{"compound": "ZrTaNi6", "space_group": "P-6m2, No. 187", "method": "the Boltzmann equation for a metal (r2SCAN, scaled by Ziman's formula, with PBEsol's spin-orbit correction)", "r2SCAN Ziman electron-phonon resistivity at 77 K, SOC-corrected where applicable [μΩ-cm]": 3.44}
{"compound": "Hf2Ta2C3", "space_group": "C2/m, No. 12", "method": "the Boltzmann equation for a metal (r2SCAN, scaled by Ziman's formula, with PBEsol's spin-orbit correction)", "r2SCAN Ziman electron-phonon resistivity at 77 K, SOC-corrected where applicable [μΩ-cm]": 2.87}
{"compound": "Ni5SnAs2", "space_group": "Immm", "method": "the Boltzmann equation for a metal (r2SCAN, scaled by Ziman's formula, with PBEsol's spin-orbit correction)", "r2SCAN Ziman electron-phonon resistivity at 77 K, SOC-corrected where applicable [μΩ-cm]": 5.01}
{"compound": "PdSnSe2", "space_group": "R-3m, No. 166", "system": "spin-orbit: if heavy", "method": "the Boltzmann equation for a metal (r2SCAN, scaled by Ziman's formula, with PBEsol's spin-orbit correction)", "r2SCAN Ziman electron-phonon resistivity at 77 K, SOC-corrected where applicable [μΩ-cm]": 8.54}